Calculated properties

compound	symmetry	case	functional	remark	substitution energy [eV]
Pd2Sn3	P63/mmc	In substituting for Pd, 1 in 12	PBEsol	doubtful	1.56